1T-NbSe2, scandium on the niobium site (ScNb), 25% Sc-doped / HSE06+D3(BJ) / density of states within about 0.4 eV of the Fermi energy: 0.305 states/eV per atom